{"formula": "gas-phase reaction Hf(OMe)3(OEt) → Hf(OH)(OMe)3 + C2H4", "xc": "transition-state theory on CCSD(T)//PBE0-D3(BJ)", "remark": "not checked against measurements", "log10 of the first-order rate coefficient at the high-pressure limit, in s⁻¹, at 200 °C": -17.4, "log10 of the first-order rate coefficient at the high-pressure limit, in s⁻¹, at 300 °C": -11.9, "log10 of the first-order rate coefficient at the high-pressure limit, in s⁻¹, at 400 °C": -8.0}
{"formula": "quartz (SiO2)", "sg": "P3_221, trigonal", "case": "O_i defect, charge +1, spin 1/2, about C1 symmetry, nucleus: O with 1 O at 1.31 Å and 1 Si at 1.78 Å, with the most spin", "xc": "r2SCAN on HSE06 geometries", "remark": "in a test radical the isotropic part was over 25% off the all-electron value", "isotropic ¹⁷O hyperfine constant A_iso [MHz]": -59.0, "oxygen-17 anisotropic hyperfine constant b, defined by A∥ = a + 2b [MHz]": -82.4}
{"formula": "bare GaSb(110) surface", "case": "reaction P (adatom) + Sb (top layer) → P (top layer) + Sb (adatom) (an adatom's exchange into the top layer), surface supercell of 1.58 nm²", "xc": "rev-vdW-DF2//r2SCAN+rVV10", "remark": "not checked against measurements", "reaction energy ΔE [eV]": -0.26}
{"formula": "N occupying the oxygen site in amorphous 3:2:1 In-Ga-Zn oxide", "case": "O site originally coordinated by two Ga at 1.86 and 1.95 Å and one In at 2.15 Å", "xc": "DD-PBE0", "remark": "a learned potential made the glass; not checked against measurements, and a related check on crystals missed; one site in one model", "incorporation energy of ½N2 into the O vacancy (initial charge 0, final charge -1, Fermi energy at the CBM, negative if exothermic) [eV]": -0.62, "incorporation energy of ½N2 into the O vacancy (initial charge +2, final charge -1, Fermi energy at the CBM, negative if exothermic) [eV]": -0.68}
{"formula": "the reaction Ni(iPr-amd)2* → Ni(CH3CH(CH3)NC(CH3)NC(CH3)CH3)(iPr-amd)* + H* on Al/Ni-terminated NiAl(110) precovered with 12.2 Al per nm²", "case": "1.64 nm² cell, iPr-amd: N,N'-diisopropylacetamidinate", "xc": "RPBE//rev-vdW-DF2", "remark": "the surface itself rearranges", "transition-state energy relative to the gas-phase reactant [eV]": 0.23}
{"formula": "bare Co(0001)", "case": "etch step CCl4(g) → CCl3 (on 2 Co) + Cl (on 3 Co), where the CCl3 is held only through its Cl, with no bond from its C to the surface (CCl4 breaking its C-Cl bond), 0.84 nm² cell", "xc": "r2SCAN+rVV10", "remark": "not checked against measurements", "reactant adsorption energy before reaction (negative means binding) [eV]": -0.95}
{"formula": "amorphous InGaZnO4", "case": "Ga atom (bonded to 4 O; 3.55 Å from the defect) at an O vacancy holding two H (charge +2; as one H on metal and a hydroxyl; the missing O was bonded to 2 Ga and 1 Zn; nearest metals Ga at 2.0 Å, Zn at 2.1 Å, Ga at 2.5 Å, Ga at 3.1 Å and In at 3.4 Å)", "xc": "r²SCAN", "remark": "such values missed their lab check; a learned potential made the glass", "⁷¹Ga NMR quadrupolar coupling parameter C_Q [MHz]": 19.6, "electric-field-gradient (EFG) asymmetry η": 0.21}
{"formula": "gas-phase reaction ZrCl3(NCO) → ZrCl3 + NCO", "xc": "a collision-limit estimate on ωB97M(2)//PBE0-D3(BJ)", "remark": "not checked against measurements", "upper bound on log10(k∞/s⁻¹) at 200 °C": -35.4, "upper bound on log10(k∞/s⁻¹) at 300 °C": -26.0, "upper bound on log10(k∞/s⁻¹) at 400 °C": -19.4}